We ran r2SCAN+rVV10//rev-vdW-DF2 on cyclo[C(CH)CHCHCHCH]* → cyclo[C(C)CHCHCHCH]* + H* on Rh(211) (remark: the same calculation in rev-vdW-DF2 missed its lab check; the slab's lower magnetic state isn't used) and found that its forward activation barrier from the adsorbed reactant is 0.21 eV.
We ran rev-vdW-DF2 on the reaction CHC* → CH* + C* on N/Ti-terminated TiN(100) (remark: this method missed its lab check) and found that its forward activation barrier from the adsorbed reactant is 1.92 eV.
We ran rev-vdW-DF2 on CH3NHCH2* → CH3NHCH* + H* on the Si-terminated CoSi2(111) surface (remark: this method missed its lab check) and found that its forward activation barrier from the adsorbed reactant is 0.57 eV.
We ran optB88-vdW//rev-vdW-DF2 on the reaction AlHI2* → AlI2* + H* on Al-terminated Al3Ti(110) (remark: the same calculation in rev-vdW-DF2 missed its lab check) and found that its forward activation barrier from the adsorbed reactant is 0.41 eV and its transition-state energy referenced to the vapor-phase reactant is -1.86 eV.
We ran optB88-vdW//rev-vdW-DF2 on the reaction CH3CNCH2* → CH2CNCH2* + H* on Al-terminated θ-CuAl2(001) (remark: the same calculation in rev-vdW-DF2 missed its lab check) and found that its forward activation barrier from the adsorbed reactant is 1.09 eV.
We ran RPBE//rev-vdW-DF2 on *COOH → *CO + *OH on the Si-terminated (112) facet of tetragonal-phase WSi2 and found that its forward activation barrier from the adsorbed reactant is 0.62 eV.
We ran rev-vdW-DF2 on decomposition of adsorbed CHCHC to adsorbed CHC and adsorbed CH on the Ni(111) surface (remark: this method missed its lab check) and found that its forward activation barrier from the adsorbed reactant is 0.92 eV.
We ran r2SCAN+rVV10//rev-vdW-DF2 on the reaction SiOH* → OH* + Si* on Ru(10-15) (remark: the same calculation in rev-vdW-DF2 missed its lab check) and found that its forward activation barrier from the adsorbed reactant is 1.09 eV.
We ran r2SCAN+rVV10//rev-vdW-DF2 on the reaction Ni(dmap)* → Ni* + dmap* on Ni-terminated δ-Ni2Si(100) (axes b < a < c) (dmap: 1-dimethylamino-2-propoxide) (remark: the same calculation in rev-vdW-DF2 missed its lab check) and found that its forward activation barrier from the adsorbed reactant is 1.31 eV.
When the reaction MoO(acac)2* → MoO(acac)* + acac* on Mo(321) (acac: acetylacetonate) is calculated with optB88-vdW//rev-vdW-DF2 (remark: the same calculation in rev-vdW-DF2 missed its lab check), the forward activation barrier from the adsorbed reactant is 0.74 eV.
When AlHF(ads) → AlH(ads) + F(ads) on the W(110) surface is calculated with rev-vdW-DF2 (remark: this method missed its lab check), the forward activation barrier from the adsorbed reactant is 1.16 eV.
When Mo(NH)(CO)2* → Mo(NH)(CO)* + CO* on the Mo/N-terminated β-Mo2N(001) surface is calculated with RPBE//rev-vdW-DF2, the forward activation barrier from the adsorbed reactant is 0.78 eV.